First-principles data

Q: What does r²SCAN+rVV10 give for K4BaU3O12 (Im-3m)?
A: The formation energy is -3.02 eV atom⁻¹.